Computed values

A Cl atom (bonded to Ta; Cl-Ta 2.37 Å; one of 4 alike) of intact adsorbed TaCl5 on dimerized Si(100) (2×1) with a monolayer of F, one on each dimer atom (θ = 0.85 nm⁻²) was studied in r2SCAN ΔSCF on r2SCAN+rVV10 geometries (remark: its lab check passed, but had no case like this), where its Cl 2p3/2 BE (vs. E_vac of the adsorbate-free surface, one-point calibration to experiment) equals 204.73 eV.
SiH₃ adsorbed on the (211) surface of rhodium precovered with 1.7 hfac per nm² (1.78 nm² cell, hfac: hexafluoroacetylacetonate) was studied in r2SCAN+rVV10//rev-vdW-DF2 (remark: the same calculation in rev-vdW-DF2 missed its lab check on clean surfaces; an adsorbed state may be short-lived; the layer has a lower arrangement that the search missed; the search may have missed a lower arrangement of the layer; the slab's lower magnetic state isn't used), where its formation energy relative to SiH₄(g) and H₂(g) equals -2.77 eV.
Within HSE06 hybrid DFT, the (Hᵢ + Te_P) complex in GaP (gallium phosphide) (charge +1, spin 1/2, about Cs symmetry, nucleus: P with 4 Ga at 2.36 Å, 2.36 Å from the atom with the most spin) (remark: this charge is never the stable one; the isotropic part lacks core polarization) is found to have a ³¹P principal hyperfine coupling constant (smallest in magnitude) of 56.6 MHz, an intermediate-magnitude principal value of the ³¹P hyperfine tensor of 58.4 MHz and a ³¹P HFC A_zz (principal value of largest magnitude) of 91.6 MHz.
vacancy-compensated Ca-doped Pca2₁ Hf₀.₅Zr₀.₅O₂, Ca on 6.25% of cation sites and vacancies on 3.12% of O sites (-2% biaxially strained (001) film, disorder represented by a single Hf₁₅Zr₁₅Ca₂O₆₂ SQS, concerted polarization flip along the tetragonal pathway) was studied in HSE06 on r2SCAN+rVV10 geometries (remark: not checked against measurements; the tetragonal structure is distorted; the reversed state isn't stable), where its barrier toward the tetragonal phase equals 33.2 meV per formula unit.
Within HSE06 hybrid DFT, a Si vacancy near the interface of nitrided SiO2 on Si(110) (site with 4 bonded Si neighbours, 8.4 Å into Si from interface 1) (remark: one site in one model) is found to have a net spin polarization N↑ − N↓ in charge state -1 of 1 μ_B, a minimum silicon–silicon separation across the vacancy in the -1 charge state of 2.72 Å and a maximum on-site spin moment from Hirshfeld partitioning, on Si, charge state -1 of 0.24 μ_B.
The reaction Si-O + NH3 → Si-NH2 + H-O of one molecule with one Si-O bond in a-La₂Si₂O₇ (reaction at Si in 4-fold O coordination, cleaving a representative 1.71 Å bond to O that is linked to 2 Si and 1 La at 88° and 127° to the cleaved bond) was studied in r2SCAN+rVV10 (remark: a learned potential made the glass; other bonds change too; the highest of 2 saddles; rough, as the saddle's unstable mode wasn't resolved; includes a lasting rearrangement of the glass; a higher saddle may lie on the way), where its ZPE correction to the barrier measured from the separated reactants (free gas and empty glass) equals 0.10 eV.
Within HSE06 hybrid DFT, an As vacancy near the Al₂O₃/Ga-terminated GaAs(001) interface (4.7 Å into the GaAs from interface 1, the upper cation-terminated (001) face of GaAs against Al2O3, at a site bonded to 4 Ga, Fermi level at the VBM of GaAs, against grey As) (remark: one site in one model; a nearby site is lower; a lower state of another sort isn't counted; not checked against measurements) is found to have a ΔE_f, charge state +3 of 3.21 eV.
Within DD-r2SCAN, interstitial Si in 3C-SiC (F-43m) (net spin 1 μB at charge +3 and 2 μB at charge +2) (remark: the spin is unsure; depends on the cell's size; such values missed their lab check) is found to have a structural relaxation energy of the q = +3 state from the atomic positions of the q = +2 state of 0.15 eV, a HR factor, q = +3, starting at the q = +2 geometry of 1.7, an effective phonon energy ħΩ in charge state +3, along the +3/+2 configuration coordinate of 64 meV, a structural relaxation energy of the q = +2 state from the atomic positions of the q = +3 state of 0.13 eV, a HR factor, q = +2, starting at the q = +3 geometry of 1.6 and an effective phonon energy ħΩ in charge state +2, along the +3/+2 configuration coordinate of 53 meV.
Within r2SCAN+rVV10, a rearranged form of bare monoclinic ZrO2(001), after adsorbing 5.6 HBr per nm² (1.07 nm² cell) (remark: a rebuilt layer, which a real surface needn't reach; from a provisional projection) is found to have an initial-state average ICOHP of the back bonds to O left unbroken, for surface Zr that gains 1 added Br neighbours of -4.74 eV and a mean ICOHP of the intact Zr–O back bonds after modification, for surface Zr bonded to 1 added Br of -4.33 eV.
Within r2SCAN meta-GGA, the Ga_Ti defect in TiSi (titanium silicide) (Pnma) (remark: not checked against measurements) is found to have a solution energy of Ga relative to bulk Ga and bulk Ti of 3.85 eV.
Within HSE06 on r2SCAN geometries, an ordered alloy formed by replacing 1 out of every 8 In atoms with Al in InP (indium phosphide) (F4̄3m) (F4̄3m In₇AlP₈ cell, zero net charge, [111] tensile loading, transverse and shear stresses relaxed) (remark: on a coarse k-mesh that may miss the band edges) is found to have an E_g at the highest stress reached in r2SCAN (highest filled to lowest empty state, 0 if the impurity supplies carriers) of 0.32 eV.
The Os_Al defect in AlN (aluminum nitride) (total spin moment of 1 μB in the 0 charge state and 2 μB in the -1 charge state) was studied in r2SCAN meta-GGA, where its configuration coordinate displacement ΔQ for the 0/-1 transition equals 1.07 amu^½ Å and its maximum ionic displacement between the 0 and -1 charge states equals 0.11 Å.
The etch step (*NH)3SiF + HF(g) + HF(g) → (*NH)2SiF2 + *NH2 + HF(g) (HF breaking the Si-N back bond, with a second HF as the proton's relay; NH in place of three of the site's O neighbours) on OH-terminated α-cristobalite SiO₂(101) (4.9 single silanols/nm²) (1.63 nm² slab cell) was studied in transition-state theory on HSE06-D3(BJ)//r2SCAN+rVV10 (remark: r2SCAN+rVV10 missed its lab check on barriers; a higher saddle may lie on the way; the products lie above the transition state; the saddle covers only a later part of the step), where its log10 of the rate constant (s⁻¹) from the adsorbed state at 25 °C equals 4.0, its log10 of the rate constant (s⁻¹) from the adsorbed state at 250 °C equals 7.6 and its log10 of the rate constant (s⁻¹) from the adsorbed state at 600 °C equals 9.6.
Within rev-vdW-DF2, an adlayer of iPr-dad on Ni/Si-terminated NiSi(010) (axes b < a < c) (1.73 nm² cell, iPr-dad: 1,4-diisopropyl-1,4-diazabutadiene) is found to have a Φ at 2.9 adsorbates per nm² of 3.40 eV and an adsorbate Bader charge, averaged over the adlayer, at 2.9 adsorbates/nm² of -1.46 e.
Within r2SCAN meta-GGA, cubic BN (F-43m) with Mg on 3.12% of the B sites (2.7×10²¹ cm⁻³) (periodic array of neutral dopants, at the undoped r2SCAN lattice, no spin-orbit coupling) (remark: not checked against measurements; its carriers are neither clearly free nor bound) is found to have a ΔE_CBM (doped minus undoped, host cores aligned) of 0.027 eV, a spectral weight retained by the conduction band edge of 97 %, a Mg character at the bottom of the conduction band of 2.1 % and a minority-minus-majority spin splitting of the conduction band minimum (CBM) of 0.010 eV.
Within a collision-limit estimate on PBE0-D3(BJ), the gas-phase reaction LaCp2F → LaCp2 + F (remark: not checked against measurements) is found to have an upper-bound log10 k(p→∞) at 200 °C, with k in s⁻¹ of -53.1, an upper-bound log10 k(p→∞) at 300 °C, with k in s⁻¹ of -40.9 and an upper-bound log10 k(p→∞) at 400 °C, with k in s⁻¹ of -32.3.
Within LAK on r2SCAN geometries, an In atom (bonded to 5 O and 1 H; to 6 O without the defect; 1.86 Å from the defect) at an O vacancy holding two H (charge 0; as two H on metals; the missing O was bonded to 2 In, 1 Ga and 1 Zn; nearest metals Zn at 2.1 Å, In at 2.2 Å, Ga at 2.3 Å, In at 2.4 Å and In at 3.3 Å) in a-InGaZnO (In:Ga:Zn = 1:2:1) (remark: such values missed their lab check, which had only other elements; a learned potential made the glass) is found to have a ¹¹⁵In C_Q of 346 MHz.
An In atom (bonded to 6 O; 3.99 Å from the defect) at interstitial H (charge -1; as H on metal; nearest metals In at 1.8 Å, In at 3.1 Å, In at 3.4 Å, In at 3.5 Å and In at 3.5 Å) in amorphous In-Ga-Zn oxide (In:Ga:Zn = 4:1:1) was studied in LAK on r2SCAN geometries (remark: such values missed their lab check, which had only other elements; a learned potential made the glass; usually not the lowest form at this charge), where its ¹¹⁵In C_Q equals 223 MHz.
the neutral complex [ReO₃(C₂H₄NO₂)(H₂O)] in water (octahedral, singlet, ligand bound by 1 amine N and 1 carboxyl O; ligand, in any protonation state: glycinate) was studied in ωB97M-V/SMD//B3LYP-D4 with 12 explicit outer waters, where its total intrinsic atomic orbital (IAO) charge on the outer waters equals 0.06 e.
Within PBE0-D3(BJ)/SMD//B3LYP-D4, H₃PO₄ attack on a Si(OH)₂F-OSiH₃ cluster representing SiO₂ with Si–O bond rupture in aqueous medium (3 extra explicit H2O, [etchant] = 1 M, associative pathway) (remark: this method missed its lab check) is found to have a ΔG_IM relative to the sum of the isolated reactants (adduct intermediate, T = 25 °C) of 24.3 kJ mol⁻¹.
a Ge vacancy near the interface of GeO2 on Ge(001) (2.1 Å into the Ge from interface 1, at a site bonded to 4 Ge) was studied in r2SCAN meta-GGA (remark: one site in one model; one charge is only metastable; includes a wider rearrangement of the stack; its rebonding leaves an atom further out short of a bond; not converged with the cell's size; the same calculation in HSE06 missed its lab check), where its -3/-4 trap level above the germanium valence band edge equals 0.40 eV.
Within transition-state theory on r2SCAN+rVV10, an individual S atom on the (110) surface of Cu (remark: this method missed its lab check on barriers) is found to have a Γ_hop per path in the second easiest direction at 25 °C of 4e-06 s⁻¹, a Γ_hop per path in the second easiest direction at 100 °C of 0.015 s⁻¹, a Γ_hop per path in the second easiest direction at 250 °C of 180 s⁻¹ and a Γ_hop per path in the second easiest direction at 400 °C of 32000 s⁻¹.
Within PBEsol on HSE06 geometries, the (Nb_Hf + Ba_Hf) complex in monoclinic HfO₂ (charge 0, spin 1/2, about C1 symmetry, nucleus: Nb with 7 O at 1.82 to 2.28 Å, part of the defect, 4.68 Å from the atom with the most spin) (remark: transition-metal guests' couplings missed their lab check; this charge is never the stable one) is found to have a ⁹³Nb isotropic hyperfine coupling constant of -0.48 MHz and a dipolar ⁹³Nb hyperfine coupling T (A∥ = A_iso + 2T) of 0.19 MHz.
the step C₂H₂* → CHC* + H* on Si-precovered CsCl-type RuSi(110) (Ru/Si termination, 14.4 Si nm⁻²) (slab cell with a surface area of 0.97 nm²) was studied in RPBE//rev-vdW-DF2 (remark: not checked against measurements; the surface itself rearranges; an adsorbed state may be short-lived), where its reaction energy for separately adsorbed reactants and products equals 0.83 eV.
cation-deficient wurtzite Zn₀.₆₇Mg₀.₃₃O with 2.08% of cation sites vacant to compensate Ga on 4.17% of cation sites (cell and ions relaxed to zero stress, single Zn₂₉Mg₁₆Ga₂O₄₈ SQS cell) was studied in HSE06 hybrid DFT (remark: not checked against measurements), where its ε_11^S (static, ⊥ c) equals 7.10 and its static dielectric constant along c at fixed strain equals 8.44.
A free-standing wire, 0.56 nm across and running along [110], of intermetallic Al₃Hf (I4/mmm) (D0_22, 8-atom repeat unit (Al₆Hf₂)) was studied in PBEsol + non-self-consistent spin-orbit coupling on rescaled r2SCAN geometries (remark: partly reconstructed from the ideal cut; functionals differ widely on its moments), where its electronic density of states at the Fermi energy, N(E_F) equals 0.888 states/(eV atom).
The band of the antisymmetric Si-N stretch of NH bonded to two Si (mixed with the Si-O stretch of OH bonded to Si; one mode per cell) at the reacting site before the step O-H* + HfCl4 → O-HfCl3* + HCl on (0001) face of beta-Si₃N₄ carrying 6.0 OH sites and 6.0 NH sites per nm² (1.5 nm² per periodic cell) was studied in rev-vdW-DF2 (remark: such values missed their lab check in r2SCAN+rVV10), where its harmonic normal-mode frequency equals 917 cm-1.
Within PBEsol (partly with r2SCAN force constants) + T-matrix, the O_As defect in AlAs (aluminum arsenide) (charge state -1, O relaxed off-center) (remark: not checked against measurements; the defect's scattering is probably a little low; a charged defect's resonance can depend on the cell's size) is found to have a lowest-lying phonon scattering resonance frequency, phase-shift derived, sharp or broad of 4.1 THz.
Within r2SCAN meta-GGA, the Rh_Mg defect in MgZn₃Se₄ (magnesium zinc selenide) (P4̄3m) (ordered phase of the alloy) (remark: the spin is unsure) is found to have a number of unpaired electrons in the +2 charge state of 1, a number of unpaired electrons in the +1 charge state of 2, a number of unpaired electrons in the 0 charge state of 3, a number of unpaired electrons in the -1 charge state of 2, a Rh local moment for q = +2 (PAW sphere) of 0.55 μ_B and a Rh local moment for q = +1 (PAW sphere) of 1.23 μ_B.
Within RPBE on rescaled r2SCAN geometries, a freestanding (110) thin film (t = 0.64 nm) of intermetallic OsAl (Pm3̄m) (3 atomic layers thick, [001] transport direction, T = 300 K) (remark: not checked against measurements) is found to have a ballistic Landauer conductance per width of 10.3 G₀/nm, a Sharvin conductance per unit cross section G_Sh/A of 1.24 ×10¹⁵ S/m², a ballistic conductance per unit area normalised by its bulk value of 1.00 and a conductivity normalised by its bulk value at the same constant τ of 0.584.
The O atom (of those within 4 Å) whose 1s level changes most at an O vacancy (charge +2) in a-InGaZnO (In:Ga:Zn = 1:1:4) was studied in LAK with a full core hole on r2SCAN geometries (remark: such values missed their lab check; a learned potential made the glass; some sites include a lasting rearrangement of the glass), where its standard deviation (1σ) of the O K-edge absorption centroid shift over 24 sites equals 0.26 eV, its change in centroid energy of an atom's O K-edge absorption on introducing the defect, averaged over the 4 sites with a first coordination shell of 1 Ga and 3 Zn equals -0.26 eV, its per-atom defect-induced shift of the O K-edge centroid, averaged over the 5 O sites coordinated by 1 In, 1 Ga and 1 Zn equals -0.03 eV and its ΔE_centroid(O K-edge), defect minus pristine at the same atom, mean of 4 sites bonded to 4 Zn equals -0.05 eV.
Se-substitutional Ru in freestanding ML 2H-MoSe₂ was studied in r2SCAN+rVV10, where its favoured charge state q for E_F in the middle of the gap equals 0.00 e.